O6Pb2TiZr (#99), Va_O× defect (next to 1 Zr), 30-atom simulation cell, with respect to the elemental phases by MACE-MPA-0 (machine-learned potential) → formation energy 4.94 eV
CGeSi2 (#115), Li_i× defect, 32-atom simulation cell, with respect to the elemental phases by revPBE+D3(BJ) (remark: doubtful: it includes the strain energy of another functional's geometry) → formation energy 0.20 eV
NbS4W, Va_S× defect (next to 2 Nb and 1 W) in a sheet, 36-atom simulation cell, with respect to the elemental phases by PBEsol (remark: doubtful: it includes the strain energy of another functional's geometry) → formation energy 2.90 eV
GeSi2 (#156), Va_Ge× defect (site 2 of 2), Ge-rich limit, 24-atom supercell by PBEsol → formation energy 2.55 eV
chalcopyrite CuAlS2 (I-42d), neutral O interstitial, 32-atom cell, from the pure elements by PBEsol (remark: doubtful) → formation energy -0.81 eV
O9ReW2 (#65), Va_O× defect (site 2 of 4), 24-atom simulation cell, with respect to the elemental phases by PBEsol → formation energy 4.41 eV
AlGaInSb3 (#156), Va_Sb× defect (next to 1 Al and 3 In), 24-atom simulation cell, with respect to the elemental phases by PBEsol → formation energy 2.09 eV
Cr2O3 (#167), Va_Cr× defect, O-rich limit, 40-atom supercell by r²SCAN (remark: doubtful: it includes the strain energy of another functional's geometry) → formation energy -0.09 eV
InN6Sc5 (#12), Va_N× defect (next to 1 In and 5 Sc), 36-atom simulation cell, with respect to the elemental phases by PBEsol → formation energy 2.79 eV
AsGa2InP2 (#8), Va_In× defect, 36-atom simulation cell, with respect to the elemental phases by LAK (remark: doubtful: it includes the strain energy of another functional's geometry) → formation energy 4.56 eV
InSbSeTe2 (#8), Va_Te× defect (site 2 of 4), 30-atom simulation cell, with respect to the elemental phases by PBE+D3(BJ) → formation energy 1.55 eV
TaMo2ReS8 (Pmm2), neutral Ta-on-Mo antisite (site 2 of 2), 24-atom cell, from the pure elements by LDA (remark: doubtful: it includes the strain energy of another functional's geometry) → formation energy -0.54 eV
HgPbS2 (#160), Hg_Pb× defect, 28-atom simulation cell, with respect to the elemental phases by r²SCAN → formation energy 0.96 eV
Al2Si2Sr (#164), Sr_i× defect, 45-atom simulation cell, with respect to the elemental phases by r²SCAN (remark: doubtful: it includes the strain energy of another functional's geometry) → formation energy 1.68 eV
tetragonal InTe2Tl (#140), Te_i× defect, 32-atom simulation cell, with respect to the elemental phases by r²SCAN → formation energy 1.73 eV
CSi5Sn2 (#35), Va_Sn× defect, 32-atom simulation cell, with respect to the elemental phases by PET-OMAD-S (machine-learned potential) → formation energy 1.63 eV
Nb2O9Sr3Ti (#164), Va_Nb× defect, 30-atom simulation cell, with respect to the elemental phases by PBEsol → formation energy 6.25 eV
3C-CSi, C_i× defect, Si-rich limit, 54-atom supercell by PBEsol → formation energy 7.27 eV
Ge2Si5 (P1), neutral Ge-on-Si antisite (site 9 of 10), 28-atom cell, Si-rich by LDA (remark: doubtful: it includes the strain energy of another functional's geometry) → formation energy -0.06 eV
WRuN (P4/nmm), neutral N vacancy, 24-atom cell, from the pure elements by MACE-MPA-0 (machine-learned potential) → formation energy 0.71 eV
MoSe3TeW (#156), Va_W× defect, 24-atom simulation cell, with respect to the elemental phases by PBE+D3(BJ) → formation energy 3.23 eV
beta-INZr, Va_Zr× defect, 24-atom simulation cell, with respect to the elemental phases by LDA → formation energy 9.92 eV
Ge2N4Si (#122), Va_Ge× defect, 28-atom simulation cell, with respect to the elemental phases by PBE → formation energy 7.77 eV
S4VW (#38), Va_S× defect (next to 3 V), 24-atom supercell at -3% equibiaxial strain parallel to (10-10), pure elements as reservoirs by PBE+D3(BJ) → formation energy 2.09 eV